Computed values

r2SCAN run on SrAlGe3 (space group I4mm) finished: reflectance dip wavelength = 630 nm, R at the reflectance dip = 47 %
r2SCAN run on Ba4SrGa5Sn (space group P-6m2) finished: reflectance dip wavelength = 420 nm, R at the reflectance dip = 48 %
r2SCAN run on Sc3NiIr2 (space group Cmmm) finished: reflectance dip wavelength = 420 nm, R at the reflectance dip = 31 %
r2SCAN+rVV10 run on AuGaCl5 (space group C2/c) finished: reflectance dip wavelength = 500 nm, R at the reflectance dip = 8 %
r2SCAN+rVV10 run on ordered Sc2Te2.5Se0.5 (space group C2/m) finished: reflectance dip wavelength = 440 nm, R at the reflectance dip = 31 %
r2SCAN run on YScRh4Ga2 (space group P4/mmm) finished: reflectance dip wavelength = 530 nm, R at the reflectance dip = 36 %
r2SCAN run on Sr2RuRhGe2 (space group P-4m2) finished: reflectance dip wavelength = 470 nm, R at the reflectance dip = 36 %
r2SCAN run on CaHfZr2N4 (space group Imma) finished: reflectance dip wavelength = 490 nm, R at the reflectance dip = 4 %
r2SCAN run on La2Au3ZnAl4 (space group P-4m2) finished: reflectance dip wavelength = 600 nm, R at the reflectance dip = 48 %
r2SCAN run on La2Ir2In3 (space group C2/m) finished: reflectance dip wavelength = 600 nm, R at the reflectance dip = 47 %
r2SCAN+rVV10 run on Ba8RhPt3 (space group R-3m) finished: reflectance dip wavelength = 420 nm, R at the reflectance dip = 26 %
r2SCAN run on Nb5Si (space group Cmmm) finished: reflectance dip wavelength = 440 nm, R at the reflectance dip = 51 %
r2SCAN run on ScMgAg2 (space group Fm-3m) finished: reflectance dip wavelength = 400 nm, R at the reflectance dip = 34 %
r2SCAN run on SrZnSn (space group P63/mmc) finished: reflectance dip wavelength = 440 nm, R at the reflectance dip = 36 %
r2SCAN run on Y2CuZn (space group Fm-3m) finished: reflectance dip wavelength = 420 nm, R at the reflectance dip = 36 %
r2SCAN run on SrScPt2Ga (space group I-4m2) finished: reflectance dip wavelength = 450 nm, R at the reflectance dip = 35 %